Task: estimate the HSE result for NiIr2Cu21 [P2/m, No. 10].
Answer: mean density of states in a window of roughly ±0.4 eV centred on E_F 0.352 states/eV per atom

Task: estimate the r²SCAN result for PuCo3 [R-3m, No. 166].
Answer: mean density of states in a window of roughly ±0.4 eV centred on E_F 1.642 states/eV per atom, spin polarization ratio near the Fermi energy -9.80 % and largest local magnetic moment (spin contribution) 4.313 Bohr magnetons

Task: estimate the r²SCAN result for Ca2NiO4 [I4/mmm, No. 139] ((101)-layered antiferromagnetic order).
Answer: mean density of states in a window of roughly ±0.4 eV centred on E_F 0.692 states/eV per atom, largest local magnetic moment (spin contribution) 0.178 Bohr magnetons and relative energy E_rel (FM-initialized state taken as zero) -59.86 meV per Ni atom

Q: What does GGA-PBEsol give for V2GaS4 [I41/amd, No. 141] (ε_[110] = -2%, uniaxial)?
A: The mean density of states in a window of roughly ±0.4 eV centred on E_F is 0.593 states/eV per atom, the largest local magnetic moment (spin contribution) is 1.778 Bohr magnetons, the strain energy per atom is 1.218 meV/atom and the uniaxial stress (tension positive) is -1.412 GPa.

Task: estimate the HSE result for MnRu2Ga [R-3m, No. 166].
Answer: mean density of states in a window of roughly ±0.4 eV centred on E_F 0.492 states/eV per atom and largest local magnetic moment (spin contribution) 3.699 Bohr magnetons

Task: estimate the HSEsol+SOC result for SrCd6ZnAg3 [Amm2] (at 6 GPa).
Answer: mean density of states in a window of roughly ±0.4 eV centred on E_F 0.338 states/eV per atom

Q: What does r²SCAN give for Nb4Si4BiSb3 [I4mm, No. 107]?
A: The mean density of states in a window of roughly ±0.4 eV centred on E_F is 0.216 states/eV per atom.

Task: estimate the r²SCAN result for Ga2Sb4N3P3 [P3m1, No. 156] (in the Ga2Al4N3P3 lattice).
Answer: mean density of states in a window of roughly ±0.4 eV centred on E_F 0.279 states/eV per atom

Task: estimate the rev-vdW-DF2 result for WV2S2Se4 [P3m1, No. 156] (FM ordering).
Answer: mean density of states in a window of roughly ±0.4 eV centred on E_F 0.362 states/eV per atom, spin polarization ratio near the Fermi energy -5.21 % and largest local magnetic moment (spin contribution) 0.804 Bohr magnetons

Task: estimate the HSE12 result for Li5MnPt6 [Immm, No. 71] (remark: not the ground state).
Answer: mean density of states in a window of roughly ±0.4 eV centred on E_F 0.227 states/eV per atom, spin polarization ratio near the Fermi energy -2.85 % and largest local magnetic moment (spin contribution) 4.426 Bohr magnetons

Q: What does HSE give for Ir6Cu3AlIn2 [C2/m, No. 12]?
A: The mean density of states in a window of roughly ±0.4 eV centred on E_F is 0.755 states/eV per atom.

Q: What does r²SCAN give for FeCu2 [Fmmm, No. 69] ((001) plane strained biaxially by +1.5%, remaining dimensions unchanged) (remark: not the ground state)?
A: The mean density of states in a window of roughly ±0.4 eV centred on E_F is 0.795 states/eV per atom and the largest local magnetic moment (spin contribution) is 2.826 Bohr magnetons.

Task: estimate the OFR2 result for Ca4Ni4Si3Ge [R3] (+1.5% biaxial strain in the (0001) plane).
Answer: mean density of states in a window of roughly ±0.4 eV centred on E_F 0.389 states/eV per atom

Task: estimate the r²SCAN result for PtPdV6Si4 [Pm, No. 6] (ε_[010] = -3%, uniaxial).
Answer: mean density of states in a window of roughly ±0.4 eV centred on E_F 0.701 states/eV per atom, strain energy per atom 4.265 meV/atom and uniaxial stress (tension positive) -2.688 GPa

Task: estimate the OFR2 result for MgHfRh4Zn2 [P4/mmm, No. 123] (100% unlike-species pairs, P4/mmm ordering).
Answer: mean density of states in a window of roughly ±0.4 eV centred on E_F 0.394 states/eV per atom

Q: What does GGA-PBEsol give for Gd2Mn2O7 [C2/m, No. 12]?
A: The mean density of states in a window of roughly ±0.4 eV centred on E_F is 0.300 states/eV per atom, the spin polarization ratio near the Fermi energy is 84.11 % and the largest local magnetic moment (spin contribution) is 6.824 Bohr magnetons.

Task: estimate the TASK result for RuWO5 [C2/c].
Answer: mean density of states in a window of roughly ±0.4 eV centred on E_F 0.508 states/eV per atom

Task: estimate the revTPSS result for Ti3TaNb2GeSi2 [Ima2, No. 46].
Answer: mean density of states in a window of roughly ±0.4 eV centred on E_F 0.769 states/eV per atom

Q: What does r²SCAN+SOC give for La2BiTe [Cmme, No. 67]?
A: The mean density of states in a window of roughly ±0.4 eV centred on E_F is 0.518 states/eV per atom.

Task: estimate the HSE result for Fe3GaC2 [P63/mmc, No. 194].
Answer: mean density of states in a window of roughly ±0.4 eV centred on E_F 0.253 states/eV per atom, spin polarization ratio near the Fermi energy 25.05 % and largest local magnetic moment (spin contribution) 2.405 Bohr magnetons

Q: What does r²SCAN give for Nb2WMoCo8 [P3m1, No. 156] (remark: doubtful: a missing or small moment may come from starting with too little spin, or none)?
A: The mean density of states in a window of roughly ±0.4 eV centred on E_F is 1.446 states/eV per atom, the Hill shear modulus is 122.5 GPa, the Young's modulus (Voigt–Reuss–Hill average) is 320.0 GPa, the c11 is 479.8 GPa, the c12 is 187.4 GPa and the c13 is 170.1 GPa.

Task: estimate the WC result for LuNi2Si3 [I4/mmm, No. 139].
Answer: mean density of states in a window of roughly ±0.4 eV centred on E_F 0.470 states/eV per atom

Task: estimate the GGA-PBEsol result for Mg2In3MnS8 [R-3m, No. 166].
Answer: mean density of states in a window of roughly ±0.4 eV centred on E_F 0.176 states/eV per atom, spin polarization ratio near the Fermi energy 60.03 % and largest local magnetic moment (spin contribution) 3.569 Bohr magnetons

Q: What does GGA-PBEsol give for Ti2FeIr2PdZnGa [I212121]?
A: The mean density of states in a window of roughly ±0.4 eV centred on E_F is 0.367 states/eV per atom, the spin polarization ratio near the Fermi energy is 8.78 % and the largest local magnetic moment (spin contribution) is 0.469 Bohr magnetons.

Q: What does r²SCAN give for Ru4Ag2CuNi5 [Cm] (Cm order with 22% unlike pairs)?
A: The mean density of states in a window of roughly ±0.4 eV centred on E_F is 0.834 states/eV per atom, the spin polarization ratio near the Fermi energy is -28.77 %, the largest local magnetic moment (spin contribution) is 1.717 Bohr magnetons and the total energy minus that of the Cm configuration in which 44% of pairs are unlike is -1.938 meV/atom.

Task: estimate the r²SCAN result for TiCu6Al5 [Cmmm, No. 65].
Answer: mean density of states in a window of roughly ±0.4 eV centred on E_F 0.410 states/eV per atom

Q: What does optB88-vdW give for Ca2Cu6P5 [I4/mmm, No. 139]?
A: The mean density of states in a window of roughly ±0.4 eV centred on E_F is 0.205 states/eV per atom.

Task: estimate the LAK result for CuMoO4 [P4/nbm, No. 125].
Answer: mean density of states in a window of roughly ±0.4 eV centred on E_F 0.475 states/eV per atom, spin polarization ratio near the Fermi energy -93.52 % and largest local magnetic moment (spin contribution) 0.641 Bohr magnetons

Q: What does vdW-DF give for MgNi2O5 [Cmcm, No. 63] ((110)-layered antiferromagnetic order)?
A: The mean density of states in a window of roughly ±0.4 eV centred on E_F is 0.454 states/eV per atom and the largest local magnetic moment (spin contribution) is 0.954 Bohr magnetons.

Q: What does LDA give for WHfS2Te2 [P-3m1, No. 164] (at 3 gigapascals)?
A: The mean density of states in a window of roughly ±0.4 eV centred on E_F is 0.437 states/eV per atom.

Q: What does HLE17 give for HfVPb3S10 [P3m1, No. 156]?
A: The mean density of states in a window of roughly ±0.4 eV centred on E_F is 0.233 states/eV per atom, the spin polarization ratio near the Fermi energy is 75.62 % and the largest local magnetic moment (spin contribution) is 2.124 Bohr magnetons.

Q: What does HSEsol give for Ag2CuNTe4 [P-42c, No. 112]?
A: The mean density of states in a window of roughly ±0.4 eV centred on E_F is 0.256 states/eV per atom.